At the hybrid DFT (HSE06) level, BeSi4O9 (space group No. 66) shows an energy of formation of -2.81 eV per atom. According to hybrid DFT (HSE06), Cs8HgTl4In6 (space group No. 161) has a computed band gap of 0.42 eV. According to r2SCAN+U, LiLuMo3O8 (space group P63mc) (temperature: 300) has a lattice thermal conductivity in its best direction at 300 K by the Boltzmann equation in r2SCAN+U of 8.46 W/(m K), a mean lattice thermal conductivity with one isotope of each element at 300 K by the Boltzmann equation in r2SCAN+U of 7.55 W/(m K), a share of the heat-carrying phonons' scattering that is by four-phonon collisions at 300 K by the Boltzmann equation in r2SCAN+U of 2.9 %, a free path beyond which half of the heat is carried at 300 K by the Boltzmann equation in r2SCAN+U of 61.1 nm, a lattice thermal conductivity along a at 300 K by the Boltzmann equation in r2SCAN+U of 8.46 W/(m K) and a lattice thermal conductivity along b at 300 K by the Boltzmann equation in r2SCAN+U of 8.46 W/(m K). At the r2SCAN+rVV10 level, Tm3S4 (space group No. 65) shows a contrast of the reflectance between polarisations at 1064 nm of 20 points. At the r2SCAN+rVV10 level, MgBeS2 (space group Pna21) (temperature: 300) shows a lattice thermal conductivity along c at 300 K by the Boltzmann equation in r2SCAN of 17.80 W/(m K). At the r2SCAN+rVV10 level, the (111) surface of AlSb (space group Pm-3n) shows an ionization potential of 5.25 eV. When AlSb (phase not stated) is measured, the ionisation energy is 5.22 eV (photothreshold). According to r2SCAN with independent particles and HSE06's gap, at long wavelengths, K5TeSe2 (space group No. 87) has a long-wave birefringence by independent particles of 0.658 and a long-wave refractive index by independent particles of 2.18. According to DFT (r2SCAN), Hf2ONCl2 (space group No. 160) has a least plasma energy over polarisations of 0.04 eV, a ratio of the second-greatest to the greatest of the three principal plasma energies of 1, a share of sunlight that a flat surface absorbs of 75 %, a transmittance of daylight through a film 10 nm thick of 84 %, a plasmonic quality −ε1/ε2 at 633 nm of 0.00 and a reflectance at 633 nm of 25 %.